Calculated properties

Compound	Case	Functional	Remark	Reaction energy of the ligand's uptake [eV]
amorphous HfO2 with 6.7 F per nm²	reaction HfCl* + F* + HCl(g) → HfCl2* + HF(g) at a top Hf atom (originally bonded to 5 F and 1 O), 1.19 nm² cell	RPBE//r2SCAN+rVV10	not checked against measurements; a state may be metastable; one patch of a glass that a learned potential made; the surface is metastable, as it has a lower form	0.30
α-AlF<sub>3</sub>(01-12) plus one AlF<sub>3</sub> unit	reaction Al(NMe2)2* + F* + HNMe2(g) → Al(NMe2)3* + HF(g) at the added Al atom (originally bonded to 5 F), 1.92 nm² cell	rev-vdW-DF2//r2SCAN+rVV10	not checked against measurements	1.23
fluorinated bixbyite In2O3(111), with 3.4 F per nm²	reaction In(NMe2)2* + F* + HNMe2(g) → In(NMe2)3* + HF(g) at a top In atom (originally bonded to 3 O and 3 F), 1.78 nm² cell	RPBE//r2SCAN+rVV10	not checked against measurements; a state may be metastable	2.12
bare anatase TiO2(101)	reaction Ti* + HCOOH(g) → Ti(HCOO)* + H* (on O) at a top Ti atom (originally bonded to 5 O), 1.55 nm² cell	ωB97M-V//r2SCAN+rVV10	not checked against measurements	-1.35
β-ZrF<sub>4</sub> (-111) facet	reaction Zr* + F* + Hhfac(g) → Zr(hfac)* + HF(g) at a top Zr atom (originally bonded to 6 F), 1.80 nm² cell	rev-vdW-DF2//r2SCAN+rVV10	not checked against measurements	0.02
fluorine-passivated α-Al<sub>2</sub>O<sub>3</sub>(0001) with 10.2 fluorine atoms per nm²	reaction Al(C2H5)* + F* + C2H6(g) → Al(C2H5)2* + HF(g) at a top Al atom (originally bonded to 3 F and 3 O), in a rebuilt form of the surface, 1.37 nm² cell	r2SCAN+rVV10	not checked against measurements; a state may be metastable; the starting site has a lower form; the surface has many rebuilt forms, and lower ones may exist	3.07
HfO<sub>2</sub>(-111) (monoclinic phase, bare surface)	reaction Hf(acac)3* + Hacac(g) → Hf(acac)4* + H* (on O) at a top Hf atom (originally bonded to 6 O), 1.31 nm² cell	ωB97M-V//r2SCAN+rVV10	not checked against measurements; a state may be metastable; crowded by its periodic images	-0.88
MgCl<sub>2</sub>(10-14)	reaction Mg* + Cl* + CH3OH(g) → Mg(OCH3)* + HCl(g) at a top Mg atom (originally bonded to 5 Cl), 1.56 nm² cell	RPBE//r2SCAN+rVV10	not checked against measurements	0.36
amorphous HfF4	reaction Hf(NMe2)* + F* + HNMe2(g) → Hf(NMe2)2* + HF(g) at a top Hf atom (originally bonded to 6 F), 1.39 nm² cell	ωB97M-V//r2SCAN+rVV10	not checked against measurements; one site of one small amorphous model	1.15
unpassivated NiO(100) surface	reaction Ni* + H(Me2amd)(g) → Ni(Me2amd)* + H* (on O) (Me2amd = N,N'-dimethylacetamidinate) at a top Ni atom (originally bonded to 5 O), 1.38 nm² cell	RPBE//r2SCAN+rVV10	not checked against measurements	0.19
fluorinated β-phase Ga<sub>2</sub>O<sub>3</sub>(010) with 11.6 F per square nanometre	reaction Ga(HCOO)* + F* + HCOOH(g) → Ga(HCOO)2* + HF(g) at a top Ga atom (originally bonded to 3 F and 2 O), 1.37 nm² cell	RPBE//r2SCAN+rVV10	not checked against measurements; the surface is metastable, as it has a lower form	0.08
clean wurtzite ZnO(10-10) surface	reaction Zn(OiPr)* + iPrOH(g) → Zn(OiPr)2* + H* (on O) at a top Zn atom (originally bonded to 3 O), 1.34 nm² cell	HSE06-D3(BJ)//r2SCAN+rVV10	not checked against measurements	-1.60